When SrNi2F8 in C2, #5 (at 600 kelvin) is calculated with r2SCAN+U, the median free path of the heat carriers is 4.0 nm, the median speed of heat-carrying phonons is 2.4 km s⁻¹ and the median τph (heat carriers) is 1.5 ps. We ran r2SCAN+rVV10 on BiMgO2F in P4mm, #99 (at 600 kelvin) and found that its phonon frequency at which cumulative κ_lat reaches 50% of the total is 45 cm-1 and its phonon frequency at which cumulative κ_lat reaches 90% of the total is 367 cm-1. We ran r2SCAN+U on Mg6MnVO8 in P4/mmm, #123 and found that its mean onsite force constant of the magnesium atoms is 174 N/m, its mean onsite force constant of the manganese atoms is 185 N/m, its mean onsite force constant of the vanadium atoms is 268 N/m and its mean onsite force constant of the oxygen atoms is 185 N/m. When n-type conduction in bismuth tetratitanate in C2/c, #15 is calculated with r2SCAN with spin–orbit coupling, the maximum PF/τ at room temperature is 7.6 ×10¹⁰ W/(m K² s), the maximum PF/τ at 600 K is 15 ×10¹⁰ W/(m K² s) and the maximum PF/τ at 900 K is 19 ×10¹⁰ W/(m K² s). We ran r2SCAN and HSE06 on RbCuPdF5 in Pnma, #62 and found that its strongest infrared line wavenumber is 485 cm-1, its intensity of the strongest IR band is 589 km/mol, its total intensity of the IR-active modes is 1456 km/mol and its maximum polar-mode LO frequency ωLO is 579 cm-1. We ran PBEsol on HSE06 bands with spin–orbit coupling on free holes in wurtzite zinc selenide in P63mc, #186 and found that its total density-of-states effective mass at room temperature is 0.68 m_e, its effective density of states (300 K) is 1.4 ×10¹⁹ per cm³, its S (model, 1e18 cm⁻³, 300 K) is 440 μV K⁻¹, its modeled maximum power factor at room temperature is 7.8 μW/(cm K²), its high-frequency dielectric constant ε∞ is 6.20 and its static dielectric constant ε0 is 9.1. When Ca3Mn2O7 in Cmc21, #36 is calculated with r2SCAN+U, the spontaneous polarisation is 3.6 μC cm⁻², the upper-bound estimate of the polarization reversal barrier Eb is 4.1 meV/atom, the polar well depth ΔE per atom (upper bound) is 4.1 meV/atom, the upper bound on the ideal switching field is 26.1 MV/cm and the E_nonpolar − E_polar is 4.1 meV/atom. When MgSn5Te6 in C2/m, #12 (at 300 kelvin) is calculated with r2SCAN+rVV10, the third-order anharmonic force in classically sampled thermal configurations as a percent of the harmonic force is 26 and the four-phonon share of heat-carrying phonon scattering in per cent is 17.